Simulation summary

C16H10F2O3 [P-1] was studied in r2SCAN+rVV10, where its volume per atom equals 9.2 Å³ per atom. trigonal EuHf2N3 [P-3m1] was studied in r2SCAN meta-GGA, where its volume per atom equals 13.0 Å³ per atom.